First-principles data

At the transition-state theory on rev-vdW-DF2//r2SCAN+rVV10 (no better than guessing on published processes) level, the initial uptake of HfI4 after the inhibitor butanethiol (100 Pa; a layer with a one-molecule gap in each cell wherever it stays) on bare Cu(111) surface relative to amorphous HfO₂ with 6.7 OH nm⁻² (P_prec = 10 Pa) (remark: this method missed its lab check on sticking probabilities; first steps on ideal surfaces, not a film's selectivity; one patch of a glass that a learned potential made; the limits are for a further step that takes 1 s or no time; this approach missed its lab check on selectivity; uptake on Cu(111) is rough; uptake on HfO2 is rough) shows a lower limit of log10 of the uptake-rate ratio Cu(111)/HfO₂ at 150 °C of -19.5, a lower limit of log10 of the uptake-rate ratio Cu(111)/HfO₂ at 250 °C of -19.0, an upper bound for the uptake rate on Cu(111) relative to that on HfO₂, as log10, at 150 °C of -16.0 and an upper bound for the uptake rate on Cu(111) relative to that on HfO₂, as log10, at 250 °C of -14.0.